{"formula": "Mg5In", "sg": "R32", "xc": "WC", "mean density of states in a window of roughly ±0.2 eV centred on EF [states/eV per atom]": 0.423}
{"formula": "Y₆SbTe₃S₂ (010) surface", "sg": "C2/m, monoclinic", "case": "film 6.2 angstroms in thickness", "xc": "r2SCAN", "mean density of states in a window of roughly ±0.2 eV centred on EF [states/eV per atom]": 0.607}
{"formula": "Pd5Ag4", "sg": "I4/mmm", "case": "(100) surface, 4.2 Å film", "xc": "HSE06", "mean density of states in a window of roughly ±0.2 eV centred on EF [states/eV per atom]": 0.464}
{"formula": "AgZnTe₂ (110) surface", "sg": "I4̄2d, tetragonal", "case": "film 4.4 angstroms in thickness", "xc": "vdW-DF2", "mean density of states in a window of roughly ±0.2 eV centred on EF [states/eV per atom]": 1.115}
{"formula": "MnCo₃B₂ (110) surface", "sg": "Fmm2, orthorhombic", "case": "film 3.6 angstroms in thickness", "xc": "PBEsol", "mean density of states in a window of roughly ±0.2 eV centred on EF [states/eV per atom]": 0.918, "near-EF spin polarization [%]": -23.27, "maximum spin magnetic moment on a single atom [μ_B]": 3.085}
{"formula": "RhPt", "sg": "I41/amd", "case": "(110) surface, 5.4 Å film", "xc": "rev-vdW-DF2", "mean density of states in a window of roughly ±0.2 eV centred on EF [states/eV per atom]": 2.089}
{"formula": "Ba₄CaZn (101) surface", "sg": "P4/mmm, tetragonal", "case": "film 8.0 angstroms in thickness", "xc": "AM05", "mean density of states in a window of roughly ±0.2 eV centred on EF [states/eV per atom]": 1.308}
{"formula": "Hf₂Mo₃Ge₄ (100) surface", "sg": "P2₁/c, monoclinic", "case": "film 12.8 angstroms in thickness", "xc": "r2SCAN", "mean density of states in a window of roughly ±0.2 eV centred on EF [states/eV per atom]": 0.602}